We ran PBE+D3(BJ) on AgCuO (Cmcm) (+1.5% biaxial strain in the (100) plane) and found that its hole mass (harmonic mean over directions) is 0.895 m_e.

We ran PBEsol on Br2CsIPb (Amm2) (+3% strain along the [100] axis, no transverse cell relaxation) and found that its hole mass (harmonic mean over directions) is 0.183 m_e, its energy relative to the unstrained cell is 4.117 meV/atom and its uniaxial stress, positive in tension is 1.011 GPa.

We ran r2SCAN on AlGaIn6Se8 (Amm2) (fixed In6AlGaTe8 cell) and found that its hole mass (harmonic mean over directions) is 0.719 m_e.

We ran PBEsol on CuScSSe (Pmm2) and found that its hole mass (harmonic mean over directions) is 1.037 m_e.

We ran r2SCAN on ordered Mg0.5Zn0.5Br2 (Cmmm) and found that its hole mass (harmonic mean over directions) is 1.352 m_e.

We ran RPBE on BaTiO3 (Pm-3m) (on the lattice of PbTiO3) and found that its hole mass (harmonic mean over directions) is 1.153 m_e.

When GaN4Sc2Y (R-3m) is calculated with r2SCAN, the hole mass (harmonic mean over directions) is 0.626 m_e, the shear modulus (Hill average) is 104.3 GPa, the Young's modulus (Hill average) is 266.6 GPa, the elastic constant C11 is 366.6 GPa and the elastic constant C12 is 135.1 GPa.

When CuAlC2O6 (R-3) is calculated with BLYP (remark: doubtful), the hole mass (harmonic mean over directions) is 7.090 m_e.